Computed values

PBEsol predicts that Ti2Zr2HfN5 [No. 160] (ε_biax = -0.75% in the (0001) plane) (remark: doubtful) has an energy relative to the unstrained cell of 1.940 meV/atom. EAM (force field) predicts that PtCoTi2Zr2 [No. 12] (ε_biax = +1% in the (100) plane) has an energy relative to the unstrained cell of 1.690 meV/atom and a mean in-plane stress, positive in tension of 1.503 GPa. SevenNet-l3i5 (machine-learned potential) gives NbZrF6 [No. 225] (ε_biax = -0.5% in the (111) plane) an energy relative to the unstrained cell of 0.066 meV/atom and a mean in-plane stress, positive in tension of -0.109 GPa. MACE-MPA-0 (machine-learned potential) predicts that MnNbB4 [No. 47] (uniaxial strain ε = +3% along [010]) has an energy relative to the unstrained cell of 6.355 meV/atom and a uniaxial stress, positive in tension of 8.050 GPa.